At the HSE06@PBE level, Li$_2$TaNbO$_6$ (R$\bar{3}$) shows a calculated band gap of 4.7 eV.